{"formula": "CH₃NHCH/Co(0001)", "xc": "rev-vdW-DF2", "shortest C–Co bond length between adsorbate and surface [Å]": 1.90, "shortest N–Co bond length between adsorbate and surface [Å]": 2.07, "largest C-H bond length inside the adsorbate [Å]": 1.15, "largest C-N bond length inside the adsorbate [Å]": 1.47, "adsorbate N–H bond length [Å]": 1.02}